Crystal  Symmetry  Functional  Remark  Result
monoclinic PuAg$_{2}$Tl$_{2}$Se$_{4}$  C2/m  r2SCAN+rVV10  -  electrons per atom (filled shells, Tl 6s) 1.9; band centre from the valence band top (filled shells, Tl 6s) -4.50 eV; electrons per atom (filled shells, Tl 6p) 1.0; electrons per atom (filled shells, Ag 4d) 9.8; band centre from the valence band top (filled shells, Ag 4d) -3.81 eV; electrons per atom (filled shells, Pu 6d) 2.4
trigonal PuCaRbBr$_{6}$  P$\bar{3}$1c  r2SCAN+rVV10  -  volume 38.1 Å³ per atom
monoclinic PdSc$_{6}$P$_{2}$S$_{3}$  C2/m  r²SCAN  metallic, and in good metals electrons carry most of the heat  bulk over shear modulus 1.77; longitudinal sound speed 6.60 km/s; transverse sound speed 3.74 km/s; mean sound speed 4.16 km/s; Debye temperature 469 K; minimum lattice thermal conductivity 1.1 W/(m K)
rhombohedral SnIn$_{6}$I$_{8}$  R$\bar{3}$  r2SCAN+rVV10  -  nearest neighbours (Sn–I) 3.15 Å; nearest neighbours (In–I) 3.31 Å
SrP8N14  Cmcm  r²SCAN  -  electron mass (along c) 0.49 m_e; electron mass (along b) 1.3 m_e; electron mass (along a) 2.0 m_e
rhombohedral PuCd$_{2}$NaO$_{6}$  R3  r²SCAN  -  formation energy -1.86 eV per atom
FeCo3Pt  P21/m  r²SCAN  -  magnetisation 1.72 T; spin polarisation at Fermi level -60 %
rhombohedral Ru$_{4}$BiGd$_{3}$O$_{14}$  R$\bar{3}$m  r²SCAN  -  electron effective mass 2.30 electron masses